Simulation summary

With GGA-PBEsol, we obtain for pyrite-type MgSe2 a volume per atom of 22.1 Å3/atom.

Calculations on BSCl in P2_1/m, #11 with HSE06+D3 yield a volumetric mass density of 2.175 g cm⁻³, a mean nearest-neighbor separation of 1.828 Å, an a-axis lattice constant of 5.549 Å, a unit cell dimension b of 3.140 Å, a unit cell dimension c of 6.880 Å and a conventional unit-cell parameter β of 93.86 °.

With GGA-PBEsol, we obtain for ordered Cd0.5Mg0.5S0.25Se0.75 in Amm2, #38 a mean electronic dielectric constant ε∞ of 5.753 and a polarization-averaged long-wavelength refractive index of 2.399.

With r²SCAN, we obtain for TiGeO4 in I-4m2 a lowest zone-center optical phonon frequency (negative if imaginary) of 197.9 cm⁻¹, a lattice thermal conductivity (κxx + κyy + κzz)/3 at 300 K of 22.40 W/m·K, a phonon thermal conductivity κph in the plane normal to c at 300 K of 24.79 W/m·K, a lattice thermal conductivity κL along c at 300 K of 17.62 W/m·K and an orientation-averaged phonon thermal conductivity at 300 K for isotopically pure material of 22.80 W/m·K.

With GGA-PBEsol, we obtain for Pd5Sn in R32, #155 (remark: without LO-TO splitting) a highest-frequency Γ mode without LO–TO splitting of 211 cm⁻¹.

With PET-OMat-S (machine-learned potential), we obtain for Ag2ZnSiTe4 in I-42m, #121 a bulk modulus B0 of 40 GPa.

With GGA-PBEsol, we obtain for LiSe8 in C2, #5 a calculated VBM–CBM gap of 0.00 eV.

Calculations on SrO2 in Immm (at 7.5 GPa) with HSE yield a calculated smallest valence-to-conduction band gap at the same k-point of 4.503 eV.